Compound  Space group  Case  Method  Remark  Result
one Li atom on free-standing pristine monolayer 1H-MoS2  -  where it lands  r²SCAN+rVV10  this method missed its lab check  atom-to-midplane distance of the sheet 3.04 Å
clean (111) surface of iridium  -  O atom (bonded to H and C, and to Ir of the surface; donating an H bond to O) of intact adsorbed hexafluoroacetylacetone (enol), surface coverage 0.98 nm⁻²  RPBE ΔSCF on r²SCAN+rVV10 geometries  its lab check passed, but had no case like this  O 1s core-level binding energy (CLBE, Fermi-level reference, aligned to one measured peak) 532.17 eV
gas-phase dissociative electron attachment e⁻ + Pd(hfac) → Pd + hfac⁻  -  hfac: hexafluoroacetylacetonato  ωB97M-V//ωB97X-D3(BJ)  not checked against measurements  reaction threshold energy from thermochemistry at 0 K -1.22 eV
alpha-quartz SiO2  P3_221, #154  carbon replacing oxygen, charge -1, spin 1/2, about C1 symmetry, nucleus: Si with 3 O at 1.64 to 1.65 Å and 1 C at 1.74 Å, 1.74 Å from the atom with the most spin  DD-PBE0 on HSE06 geometries  the isotropic part lacks core polarization  ²⁹Si a_iso 51.8 MHz; silicon-29 dipolar hyperfine coupling constant (A∥ − A_iso)/2 -3.62 MHz
step in which adsorbed ScI3 and adsorbed AlCl2 react to give adsorbed AlCl2I and adsorbed ScI2 on Al/Sc-terminated Al3Sc(111)  -  -  harmonic transition-state theory on r²SCAN+rVV10//rev-vdW-DF2  the same calculation in rev-vdW-DF2 missed its lab check on barriers; the barrier may be too low, as DFT didn't follow the whole path; a lower minimum lies just before the saddle  common logarithm of the rate constant of the forward reaction in s⁻¹ per site, at 200 °C and unit coverages 4.3; common logarithm of the rate constant of the forward reaction in s⁻¹ per site, at 300 °C and unit coverages 5.9; common logarithm of the rate constant of the forward reaction in s⁻¹ per site, at 400 °C and unit coverages 7.0
4H-SiC  -  fluorine–vacancy defect pair (F_{C}–v_{Si}), hk configuration, C(h) and Si(k) sites, total magnetic moment 1 μ_B for q = 0 and 0 μ_B for q = -1  DD-r²SCAN + one-dimensional multiphonon theory with HSE06 coupling  from an extrapolated curve; other routes probably dominate; such values missed their lab check badly, and real capture can be far faster  direct multiphonon hole capture cross-section at 300 K, charge state -1 4.5e-24 cm²
Ga2O3 with an amorphous structure  -  O atom (neighbours Ga at 1.81 Å (which has 3 O), Ga at 1.89 Å (4 O), Ga at 1.97 Å (6 O); 2.83 Å from the defect) at an O vacancy (charge 0; the missing O was bonded to 3 Ga; nearest metals Ga at 1.3 Å, Ga at 1.8 Å, Ga at 1.9 Å, Ga at 3.2 Å and Ga at 3.4 Å)  DFT-r2SCAN  such values missed their lab check; a learned potential made the glass; includes a lasting rearrangement of the glass  C_Q (e²qQ/h) of ¹⁷O 4.69 MHz; electric field gradient asymmetry parameter 0.36
the reaction C2H5* → CH3* + CH2* on Ru(10-15)  -  -  rev-vdW-DF2  not checked against measurements  energy of reaction with all species adsorbed separately -0.28 eV